Compound & Symmetry & System & Functional & Remark & Result & observed \\
\hline
Zn$_2$Mg$_2$S$_3$Se & Cmm2 & - & DFT-LDA & - & calculated bandgap energy 2.25 eV & - \\
Mg2Cd3HgS6 & P3m1 & - & DFT-LDA & - & calculated smallest direct gap 0.762 eV & - \\
Al$_3$In$_2$As$_4$Sb & R3m & - & r2SCAN meta-GGA & - & enthalpy of formation -0.43 eV atom⁻¹ & - \\
Zr$_3$Cd$_2$O$_8$ & C2/m & - & HSE06 hybrid DFT & - & calculated smallest direct gap 4.951 eV; modulus of rigidity (Hill average) 36.26 GPa; Hill Young's modulus E$_H$ 99.12 GPa; Poisson's ratio (Voigt–Reuss–Hill average) 0.367; polycrystalline longitudinal sound velocity 5.524 km/s; shear sound speed (polycrystalline) 2.534 km/s & - \\
stibnite Sb2S3 & Pnma & +4.5% biaxial strain in the (001) plane, other dimensions held & r²SCAN50 & doubtful: the step to a band edge, which was taken from another method's bands, may not hold here & calculated smallest direct gap 3.830 eV & unstrained Sb2S3 (Pnma): smallest direct gap 1.72 eV (single crystal, optical absorption) \\
Mg2ZrGeN4 & Pmn21 & - & GGA-PBEsol & - & enthalpy of formation -0.96 eV atom⁻¹ & - \\
InTl$_3$La$_6$ & Pmm2 & - & r2SCAN meta-GGA & doubtful & N(E) within ~0.2 eV of E$_F$ 0.860 states/eV per atom & - \\
SrCu2O2 & I41/amd & +0.8% uniaxial strain along [110] & r2SCAN meta-GGA & - & lattice parameter a 5.472 angstrom; c 9.778 angstrom; density 5.597 g/cm3; avg. NN distance r$_{NN}$ 1.956 angstrom; d$_{min}$(O–first shell) 1.833 angstrom; longest O–neighbour distance in the first coordination sphere 1.833 angstrom & unstrained SrCu2O2 (I41/amd): a = 5.48 Å (single crystal, X-ray diffraction), density 5.54 g/cm³ (single crystal, X-ray density, X-ray diffraction) \\